Within DFT (r2SCAN), Pb2YNbO6 [C2/m] is found to have an average of the 6 shortest interatomic distances from the Y site of 2.256 angstrom.